Calculated properties

## monoclinic HfO2 (P21/c), interstitial N, net spin 0 μB at charge +1 and 1 μB at charge 0, in a metastable form at charge +1
DD-r²SCAN + one-dimensional multiphonon theory with HSE06 coupling results
remark: a lower electronic state was found; one vibration describes it poorly; from an extrapolated curve; other routes probably dominate; such values missed their lab check badly, and real capture can be far faster
electron capture cross-section σ_n at 300 K via direct multiphonon emission, defect charge q = +1 before capture: 4.2e-17 cm²